We ran transition-state theory with Eckart tunneling on PW6B95-D3(BJ)//ωB97X-D3(BJ) on the gas-phase oxidative addition RhCl(CO) + HBr → RhHBrCl(CO) (remark: the same calculation in ωB97M-V missed its lab check on rates; needs a change of spin, so may be far slower; may be far slower at low pressure; a path in another spin may be far faster) and found that its log10 of the rate constant in cm³ molecule⁻¹ s⁻¹ (100 °C, triplet path, high-pressure limit) is -13.3, its log10 of the rate constant in cm³ molecule⁻¹ s⁻¹ (200 °C, triplet path, high-pressure limit) is -13.0, its log10 of the rate constant in cm³ molecule⁻¹ s⁻¹ (300 °C, triplet path, high-pressure limit) is -12.7 and its log10 of the rate constant in cm³ molecule⁻¹ s⁻¹ (400 °C, triplet path, high-pressure limit) is -12.5. When an ordered monolayer of the phosphonic acid C8H19O3P (R-PO(OH)2 → RPO3H* + ½ H2, R = octyl) on bare (10-10)-oriented ruthenium surface (4.36 molecules per nm², 1 per cell) is calculated with rev-vdW-DF2 (remark: this kind of calculation missed its lab check), the monolayer thickness (from the uncoated surface's top atom to the molecules', not counting H) is 11.4 Å. When an O atom (bonded to 2 In and 1 Ga; 2.97 Å from the defect) at an O vacancy holding two H (charge 0; as two H on metals; the missing O was bonded to 2 In and 2 Ga; nearest metals Ga at 2.2 Å, In at 2.3 Å, In at 2.4 Å, Ga at 2.5 Å and In at 3.4 Å) in amorphous 2:3:1 indium-gallium-zinc oxide is calculated with LAK on r2SCAN geometries (remark: such values missed their lab check; a learned potential made the glass), the quadrupole coupling C_Q of ¹⁷O is 4.23 MHz. We ran r²SCAN on a pair made of tantalum substituting for hafnium and carbon substituting for oxygen in HfO<sub>2</sub> (hafnium oxide) [Pca2<sub>1</sub>, no. 29] (charge +3, at a 3-fold site of O, C1 symmetry, local vibrational mode: the only one) (remark: its lab check passed, but had no case like this) and found that its harmonic wavenumber is 963 cm-1 and its harmonic wavenumber (¹³C in place of ¹²C at the defect's C) is 933 cm-1. We ran r2SCAN+rVV10 on initially clean monoclinic WO<sub>3</sub>(001) with 5.5 O atoms per nm² replaced by S (1.08 nm² cell) and found that its mean Bader charge before the modification (surface W bonded to 1 S of the added atoms) is 3.12 e, its mean Bader charge after the modification (surface W bonded to 1 S of the added atoms) is 2.82 e, its mean length of the intact back bonds to O before the modification (surface W bonded to 1 S of the added atoms) is 1.936 Å and its mean length of the intact back bonds to O after the modification (surface W bonded to 1 S of the added atoms) is 1.936 Å. When gaseous Co2(CO)8 (name: dicobalt octacarbonyl) is calculated with G0W0@ωB97X-D3(BJ)//ωB97X-D3(BJ) (remark: not checked against measurements), the binding energy of occupied level 7 (counted from the highest, with levels of like energy grouped) is 14.8 eV, the binding energy of occupied level 8 (counted from the highest, with levels of like energy grouped) is 15.0 eV, the binding energy of occupied level 9 (counted from the highest, with levels of like energy grouped) is 15.1 eV, the binding energy of occupied level 10 (counted from the highest, with levels of like energy grouped) is 15.2 eV, the binding energy of occupied level 11 (counted from the highest, with levels of like energy grouped) is 15.4 eV and the binding energy of occupied level 12 (counted from the highest, with levels of like energy grouped) is 15.8 eV. We ran r²SCAN on magnesium substituting for molybdenum in Mo<sub>3</sub>Al [Pm-3n, no. 223] (rich limits set by the pure elements or spontaneous vacancies, ignoring other compounds) (remark: not checked against measurements) and found that its solution energy (Mo-rich, Mg from bulk Mg) is 1.85 eV and its solution energy (Al-rich, Mg from bulk Mg) is 1.51 eV. We ran r2SCAN+rVV10 on the reaction As-Se + NH3 → As-NH2 + H-Se of one molecule with one As-Se bond in amorphous As2Se3 (at one 2.5 Å bond picked as typical, with the attacked As bonded to 3 Se, and the leaving Se to 2 As at an angle of 88° to the bond) (remark: barely checked against measurements; a learned potential made the glass; probably about 0.2 eV too low, to judge by coupled cluster on molecules; the attacked bond doesn't fully break) and found that its transition-state energy (relative to the free gas and the empty glass) is 1.24 eV and its activation barrier (from the molecule's lowest state beside the bond) is 1.25 eV. We ran HSE06-D3(BJ)//r2SCAN+rVV10 on a neutral Si atom on In's site in adsorbate-free InP(111)A in its (2×2) phase (1.80 nm² cell) (remark: r2SCAN+rVV10 missed its lab check; may include the trapping of the dopant's carrier) and found that its segregation energy from the fifth atomic layer to the top atomic layer (negative if favourable) is -0.51 eV and its segregation energy from the fifth atomic layer to the third atomic layer (negative if favourable) is -0.36 eV. When the reaction of Sn(CH<sub>3</sub>)<sub>4</sub> with CH<sub>3</sub>SH to form Sn(CH<sub>3</sub>S)(CH<sub>3</sub>)<sub>3</sub> and CH<sub>4</sub> in the gas phase is calculated with r2SCAN-D4//ωB97X-D3(BJ), the reaction enthalpy at 298 K is -87.6 kJ/mol. We ran rev-vdW-DF2//r2SCAN+rVV10 on the etch step (*Si)2(*SiH)SiI + I2(g) → (*Si)(*SiH)SiI2 + *SiI (I2 breaking the Si-Si back bond) on (2×1) Si(100) with one hydrogen atom chemisorbed on each atom of the surface dimers (1.18 nm² cell) (remark: r2SCAN+rVV10 missed its lab check on barriers; a lower path may exist) and found that its activation barrier (from the adsorbed state) is 1.46 eV, its transition-state energy (relative to the separated reactants) is 0.99 eV, its reverse barrier is 0.64 eV and its overall barrier (largest rise from any state to a later one) is 1.46 eV. We ran HSE06 on an N dangling bond (back-bonded to two Si atoms) with added H near the Si<sub>3</sub>N<sub>4</sub>/Si(001) interface (0.1 Å into the amorphous Si3N4 from interface 2) (remark: one site in one model; a lower structure may be missing; not checked against measurements) and found that its passivation reaction energy (negative if exothermic) exchanging atoms with H2 molecules (Fermi level at mid-gap of Si) is -1.96 eV. When Rh(hfac)(CO)<sub>2</sub>(ads) → Rh(hfac)(CO)(ads) + CO(ads) on Rh(111) bearing 7.6 O atoms per square nanometre (1.57 nm² cell, hfac: hexafluoroacetylacetonate) is calculated with harmonic transition-state theory on rev-vdW-DF2 (remark: this method missed its lab check on clean surfaces' barriers; the layer rearranges into a higher form than its reference, and a lower one may exist; the layer has a lower arrangement that the search missed; the search may have missed a lower arrangement of the layer; may be too fast, as any rise to the separated fragments isn't counted), the log10 of the forward rate constant in s⁻¹ (200 °C) is 7.8, the log10 of the forward rate constant in s⁻¹ (300 °C) is 8.7 and the log10 of the forward rate constant in s⁻¹ (400 °C) is 9.4. When the second intermediate in the aqueous oxidation of the Si-Ge bond of SiH2(OH)-GeH3 (a cluster model of SiGe) by peracetic acid with HF (3 further explicit waters, etchant at 1 mol/L, its parts already together, multistep oxidation; at this point: adduct) is calculated with B3LYP-D4/C-PCM, the Si-Ge distance (bond to the leaving group) is 2.482 Å, the Si-F distance (new bond) is 1.727 Å and the angle between the new bond and the bond to the leaving group is 96 degrees. We ran r²SCAN on the Co-C pair (Co on Cu's site and interstitial C) in Cu [Fm-3m] (108-site supercell, 3.11 Å apart, sharing 3 host neighbours, C beside 6 Cu) (remark: not checked against measurements; a lower filling of the d orbitals may be missing) and found that its binding energy (positive if they attract) is -0.036 eV. When an N vacancy near the interface of SiO2 on the polar faces of Al0.25Ga0.75N (3.2 Å into the Al0.25Ga0.75N from interface 2, the N face, (000-1), of Al0.25Ga0.75N against SiO2, at a site bonded to 2 Al + 2 Ga) is calculated with HSE06 (remark: one site in one model; includes a wider rearrangement of the stack; this method missed its lab check), the transition level above valence band of Al0.25Ga0.75N (+3/+2) is 1.26 eV, the transition level below conduction band of Al0.25Ga0.75N (+3/+2) is 2.46 eV, the transition level above valence band of amorphous SiO2 (+3/+2) is 2.18 eV and the transition level below conduction band of amorphous SiO2 (+3/+2) is 5.30 eV.